PBE run on rhombohedral Al5PAs3Sb (R3m, No. 160), (11-20) slab, 8.1 Å thick layer (remark: doubtful: it includes the strain energy of another functional's geometry) finished: surface energy = 0.62 J/m²
HSE06 run on VReS4, sheet finished: ionization potential = 6.61 eV
LDA run on monoclinic SnPbTl2Te4 (C2/m, No. 12), (100) slab, 14.8 Å thick layer (remark: doubtful: it includes the strain energy of another functional's geometry) finished: surface energy = 0.39 J/m²
RPBE run on trigonal K2GeF6 finished: calculated band gap = 6.25 eV
PBE run on tetragonal AlGa4As5 (I-4, No. 82), (100) slab, 18.2 Å thick layer finished: ionization potential = 4.42 eV
vdW-DF-C09 run on rhombohedral TiHfC (R3m, No. 160), (11-20) slab, 4.7 Å thick layer finished: work function = 2.96 eV
PBEsol run on trigonal Cd2LiAg3 (P-3m1, No. 164) finished: resistivity times mean free path, ρλ (in the basal plane) = 9.679 10⁻¹⁶ Ω m², resistivity times mean free path, ρλ (along c) = 9.164 10⁻¹⁶ Ω m²
GW (G0W0 from PBE) run on tetragonal Cs2BrCl (P4/mmm, No. 123) finished: calculated band gap = 7.24 eV
PBEsol run on low cristobalite (SiO2) finished: formation energy = -2.88 eV per atom [experiment: formation enthalpy -907.8 kJ/mol (alpha cristobalite, 298 K)]
PBE run on B1 ScSb, (001) slab, 11.8 Å thick layer finished: mean distance to the nearest neighbour = 2.900 Å, distance between the film's outermost nuclei = 9.123 Å, shortest distance between two atoms = 2.850 Å
PBEsol run on monoclinic Nb3Ta3As5P (Cm, No. 8) finished: volume = 16.8 Å³ per atom
vdW-DF-cx run on tetragonal ZnRu2Ge (P4/mmm, No. 123), (110) slab, 4.2 Å thick layer finished: density of states within about 0.2 eV of the Fermi level = 1.527 states/eV per atom